| compound | case | functional | remark | l = 0 component of the spin population in the atom's PAW augmentation sphere [electrons] | p-orbital spin population in the atom's PAW sphere [electrons] | net spin of d character in the atom's projector augmented-wave sphere [electrons] |
|---|---|---|---|---|---|---|
| low-density a-InGaZnO4 model with ρ = 5.24 g·cm⁻³ | In atom (neighbours O at 2.05, 2.14 and 2.16 Å; H at 1.91 Å; nearest metal Zn at 2.81 Å; 1.48 Å from the defect) at an O vacancy holding one H (charge 0; as H on metal; the missing O was bonded to 1 In, 1 Ga and 1 Zn; nearest metals In at 1.5 Å, Ga at 1.8 Å, Zn at 2.2 Å, Zn at 3.4 Å and Zn at 3.5 Å) | LAK on r²SCAN geometries | a learned potential made the glass; this form is never the stable one in HSE06 | 0.021 | 0.037 | 0.015 |